Task: estimate the HSE06@PBE result for Mg₃Zn₅O₈ (Pm) (Pm atomic arrangement with 42% mixed pairs).
Answer: calculated smallest valence-to-conduction band gap at the same k-point 3.402 eV

Q: What does PBEsol give for In₇P₆As (R3m) (biaxial ε∥ = +1.6%, (0001) plane)?
A: The calculated smallest valence-to-conduction band gap at the same k-point is 0.219 eV.

Task: estimate the B3LYP+D3(BJ)-ATM result for SnTi₂O₆ (C2) (+1.5% equibiaxial strain in (001), other strain components zero).
Answer: calculated smallest valence-to-conduction band gap at the same k-point 5.570 eV

Q: What does PBE give for AgAl₅Se₈ (F4̄3m)?
A: The calculated smallest valence-to-conduction band gap at the same k-point is 0.420 eV.

Q: What does HSE06@PBE give for Ga₅AlN₆ (R3) (under uniaxial strain of +1.6% in the [0001] direction, other dimensions fixed)?
A: The calculated smallest valence-to-conduction band gap at the same k-point is 3.141 eV.

Task: estimate the PBE result for GeSiO4 (I-4) (+1.5% biaxial strain in the (110) plane).
Answer: calculated smallest valence-to-conduction band gap at the same k-point 4.458 eV

Task: estimate the GLLB-SC result for a 2D slab of lead monoxide.
Answer: calculated smallest valence-to-conduction band gap at the same k-point 5.182 eV

Task: estimate the HSE06 result for CdZnTe₂ (P3m1) (biaxial ε∥ = -2.4%, (0001) plane).
Answer: calculated smallest valence-to-conduction band gap at the same k-point 1.454 eV